Calculated properties

rev-vdW-DF2 predicts that In substituting for one Mo atom at a depth of 3.1 Å in Si-terminated tetragonal MoSi2(112) (remark: metastable, as a structure with a displaced host atom lies lower) has a height h of In above the top atoms of the bare surface of -2.72 Å, an In off-centering distance of 0.36 Å, a nearest In–Si separation of 2.75 Å, a nearest In–Mo separation of 2.99 Å, a Bader charge on In of 0.40 e and a max. host atom displacement of 1.09 Å.
rev-vdW-DF2 gives In in place of one W atom in the top plane of the W(110) surface a height h of In above the top atoms of the bare surface of 0.72 Å, an In off-centering distance of 0.72 Å, a nearest In–W separation of 2.91 Å, a Bader charge on In of -0.02 e and a max. host atom displacement of 0.08 Å.
rev-vdW-DF2 gives In substituting for one Si atom at a depth of 0.4 Å in Si-terminated NbSi2(10-12) a height h of In above the top atoms of the bare surface of 0.20 Å, an In off-centering distance of 0.59 Å, a nearest In–Si separation of 2.90 Å, a nearest In–Nb separation of 2.98 Å, a Bader charge on In of 0.06 e and a max. host atom displacement of 0.07 Å.
rev-vdW-DF2 predicts that In occupying a single Al vacancy 2.7 Å below the γ-TiAl(110) surface with Al termination (planes indexed using the cell with four atoms) has a height h of In above the top atoms of the bare surface of -2.73 Å, an In off-centering distance of 0.01 Å, a nearest In–Al separation of 2.81 Å, a nearest In–Ti separation of 2.90 Å, a Bader charge on In of -1.20 e and a max. host atom displacement of 0.09 Å.